First-principles data

Si2CN4 (silicon carbodiimide nitride) in Aea2, #41, lanthanum substituting for silicon by DD-RSH-CAM (remark: this charge state isn't settled) -> distance from the La atom to its nearest neighbour, N (charge -1) 2.32 Å, displacement of the La atom from the lattice site (charge -1) 0.95 Å, distance from the La atom to its nearest neighbour, N (charge -3) 2.19 Å, displacement of the La atom from the lattice site (charge -3) 0.96 Å